At the HSE06 level, substitutional Co on the Hf site in freestanding 1T-HfS2 monolayer (remark: the defect holds the carrier little better than the perfect sheet does; such values missed their lab check) shows a transition level above valence band (+2/+1) of -0.28 eV, a transition level below conduction band (+2/+1) of 2.46 eV and a transition level relative to the vacuum level (+2/+1) of -7.33 eV.
According to LAK with a full core hole on r2SCAN geometries, an O atom (neighbours Ga at 1.84 Å (which has 4 O), Ga at 1.90 Å (4 O), Zn at 2.12 Å (4 O)) in In-Ga-Zn oxide (amorphous, 1:3:6 metal atomic ratio) (non-defective cell, melt-quench realization 2, spectrum broadened by 1 eV, photon energies calibrated using the experimental ZnO peak) (remark: not checked against measurements; a learned potential made the glass) has a peak cross-section of the O K-edge absorption (the only peak) of 1.26 Mb.
At the r2SCAN + transition-state theory level, interstitial H in non-crystalline In-Zn oxide of metal ratio In:Zn = 2:1 (site average) (remark: a learned potential made the glass; not checked against measurements) shows a log10 of the lowest-barrier hop's rate per second (charge +1, the proton moves to another O, at 100 °C) of 4.8, a log10 of the lowest-barrier hop's rate per second (charge +1, the proton moves to another O, at 250 °C) of 7.2 and a log10 of the lowest-barrier hop's rate per second (charge +1, the proton moves to another O, at 400 °C) of 8.3.
At the r2SCAN level, glide on (10-10) with slip vector 1/3[-12-10] in hexagonal ZnO (space group #186) (slip between atomic layers 1.89 Å apart, 3% tension along the plane normal, energies as enthalpies at fixed normal stress) shows a slip vector length of 3.236 Å.
At the rev-vdW-DF2//r2SCAN+rVV10 level, the etch step CH2F2(g) → CH2F (on 1 Si) + F (on 1 Si) (CH2F2 breaking its C-F bond) on clean Si(100)-p(2×2) surface with buckled dimers (A_cell = 1.18 nm²) (remark: not checked against measurements) shows an adsorption energy before reaction (negative if bound) of -0.24 eV, a reaction energy (from the separated reactants to the product) of -2.85 eV and a reaction energy (from the separated reactants to the product, at the best site found) of -2.78 eV.
According to PBEsol + Landauer transport, the MnP-type NiSi (110) twin boundary with Ru in place of Ni (solute coverage of 1.47 nm⁻²) (remark: the same calculation in r2SCAN missed its lab check on pure metals' clean boundaries; may not be converged) has a specific resistance added to the clean boundary's of 0.25 fΩ m², a specific resistance of 1.40 fΩ m², a mean electron reflection probability of 46.3 % and a Landauer conductance per area of 0.3314 ×10¹⁵ S/m².
At the LAK on r2SCAN geometries level, an O vacancy (charge +1; the missing O was bonded to 1 In, 1 Ga and 2 Zn; nearest metals Ga at 1.9 Å, Zn at 2.2 Å, Zn at 2.3 Å, In at 2.4 Å and Zn at 3.3 Å) in amorphous InGaZnO4 (a-InGaZnO4) (remark: not checked against measurements; a learned potential made the glass; it may ionize in a larger cell; this form is never the stable one in HSE06) shows a standard deviation of the whole ESR pattern from In, Ga and H hyperfine splittings of 71.7 mT, a standard deviation of the whole ESR pattern from In, Ga and H hyperfine splittings (without the nucleus that adds most) of 22.8 mT and a participation ratio of the spin (as a share of a cell of about 170 atoms) of 0.046.
At the r2SCAN ΔSCF on r2SCAN+rVV10 geometries level, a surface Ru atom (bonded to 9 Ru, and to Cl of the adsorbate; level with the adsorbate-free surface's top heavy atom; one of 3 alike) beside reacted ClF3 (split into Cl (on Ru) and 3 × F (on Ru)) on bare Ru(0001) slab (at a coverage of 0.99/nm²) (remark: its lab check passed, but had no case like this; other products may be lower) shows a core-level Ru 3d5/2 binding energy (from the Fermi level, calibrated to one measured line) of 279.74 eV, a core-level Ru 3d5/2 binding-energy shift (relative to the substrate's own line) of -0.26 eV, an initial-state part of the Ru 3d5/2 shift (relative to the substrate's own line) of -0.21 eV and a final-state (screening) part of the Ru 3d5/2 shift (relative to the substrate's own line) of -0.05 eV.